{"compound": "β-Ga2O3", "space_group": "C2/m", "system": "N on O's site, on the O site with 3 Ga neighbours at a mean 1.91 Å, net spin 1 μB at charge +4 and 0 μB at charge +3", "method": "DD-r²SCAN", "remark": "it has rearranged away from the named sites; the same atoms are lower as another defect; one charge is never the lowest (negative U); the spin is unsure; such values missed their lab check", "photon energy of vertical emission on electron capture at charge +4, if radiative [eV]": 1.93, "Franck-Condon photoionization energy for electron release from charge +3 [eV]": 5.53}
{"compound": "monoclinic HfO2", "space_group": "P21/c", "system": "La on Hf's site next to a vacancy of O, on the O site with 3 Hf neighbours at a mean 2.08 Å, net spin 0 μB at charge -1 and 1 μB at charge -2", "method": "DFT-HSE06", "remark": "the host also self-traps holes; such energies were too low in their lab check", "Eem^vert (h⁺ capture, initial q = -2) [eV]": 4.70}
{"compound": "wurtzite GaN", "system": "Mo_Ga defect, total magnetic moment 0 μB for q = +3 and 1 μB for q = +2", "method": "DFT-HSE06", "remark": "such energies were too low in their lab check", "photon energy of vertical emission on electron capture at charge +3, if radiative [eV]": 1.73, "Franck-Condon photoionization energy for electron release from charge +2 [eV]": 2.99, "Eem^vert (h⁺ capture, initial q = +2) [eV]": 0.23, "vertical photoionization energy for hole emission from charge state +3 [eV]": 1.48}
{"compound": "4H-SiC", "system": "Cd_Si defect, at the h site of Si, total magnetic moment 3 μ_B for q = +1 and 2 μ_B for q = 0", "method": "HISS", "remark": "such values missed their lab check", "photon energy of vertical emission on electron capture at charge +1, if radiative [eV]": 2.61, "Franck-Condon photoionization energy for electron release from charge 0 [eV]": 3.26, "Eem^vert (h⁺ capture, initial q = 0) [eV]": 0.42, "vertical photoionization energy for hole emission from charge state +1 [eV]": 1.07}
{"compound": "2H-AlN", "system": "Va_Al–Be_Al pair, total magnetization (μB): 1 for q = +1, 0 for q = 0, metastable minimum for q = +1", "method": "DFT-r2SCAN", "remark": "the same atoms are lower as another defect; may be a broken-symmetry spin state; the spin is unsure; such energies were too low in their lab check", "photon energy of vertical emission on electron capture at charge +1, if radiative [eV]": 4.03, "vertical photoionization energy for hole emission from charge state +1 [eV]": 0.87}
{"compound": "α-quartz SiO2", "system": "H_i–C_O pair, total magnetic moment 1 μB for q = 0 and 0 μB for q = -1", "method": "DFT-r2SCAN", "remark": "such energies were too low in their lab check", "photon energy of vertical emission on electron capture at charge 0, if radiative [eV]": 1.14, "Franck-Condon photoionization energy for electron release from charge -1 [eV]": 3.44, "Eem^vert (h⁺ capture, initial q = -1) [eV]": 3.16, "vertical photoionization energy for hole emission from charge state 0 [eV]": 5.47}
{"compound": "β-Si3N4", "space_group": "P63/m", "system": "N on Si's site, net spin 1 μB at charge -2 and 0 μB at charge -3", "method": "DFT-r2SCAN", "remark": "such energies were too low in their lab check", "photon energy of vertical emission on electron capture at charge -2, if radiative [eV]": 0.09, "Franck-Condon photoionization energy for electron release from charge -3 [eV]": 3.46, "Eem^vert (h⁺ capture, initial q = -3) [eV]": 1.53, "vertical photoionization energy for hole emission from charge state -2 [eV]": 4.89}
{"compound": "alpha-Al2O3", "system": "Br_O defect, total magnetization (μB): 1 for q = +2, 0 for q = +1, metastable minimum for q = +1", "method": "DD-r²SCAN", "remark": "one charge is never the lowest (negative U); such values missed their lab check", "photon energy of vertical emission on electron capture at charge +2, if radiative [eV]": 6.50, "Franck-Condon photoionization energy for electron release from charge +1 [eV]": 9.51, "Eem^vert (h⁺ capture, initial q = +1) [eV]": 0.64, "vertical photoionization energy for hole emission from charge state +2 [eV]": 3.65}
{"compound": "c-Si", "system": "Ni_Si defect, total magnetic moment 0 μB for q = 0 and 1 μB for q = -1", "method": "HISS", "remark": "the spin is unsure; such values missed their lab check", "photon energy of vertical emission on electron capture at charge 0, if radiative [eV]": 0.48, "Franck-Condon photoionization energy for electron release from charge -1 [eV]": 0.92, "Eem^vert (h⁺ capture, initial q = -1) [eV]": 0.50, "vertical photoionization energy for hole emission from charge state 0 [eV]": 0.94}
{"compound": "indium gallium zinc oxide InGaZnO4", "space_group": "P2/m", "system": "H_i–Zn_Ga pair, ordered cations, spin moment of 1 μB in the +1 charge state and 0 μB in the 0 charge state", "method": "DFT-HSE06", "remark": "such energies were too low in their lab check", "photon energy of vertical emission on electron capture at charge +1, if radiative [eV]": 1.83, "vertical photoionization energy for hole emission from charge state +1 [eV]": 1.19}
{"compound": "hexagonal La2O3", "system": "Mn_La defect, total magnetization (μB): 3 for q = +1, 4 for q = 0, metastable minimum for q = 0", "method": "HISS", "remark": "one charge is never the lowest (negative U); the host also self-traps holes; such values missed their lab check", "Eem^vert (h⁺ capture, initial q = 0) [eV]": 0.27, "vertical photoionization energy for hole emission from charge state +1 [eV]": 3.60}
{"compound": "monoclinic ZrO2", "space_group": "P21/c", "system": "Ru on Zr's site, net spin 1 μB at charge -3 and 0 μB at charge -4, in a metastable form at charge -4", "method": "DFT-r2SCAN", "remark": "one charge is never the lowest (negative U); it has rearranged away from the named sites; the host also self-traps holes; such energies were too low in their lab check", "Eem^vert (h⁺ capture, initial q = -4) [eV]": 3.23}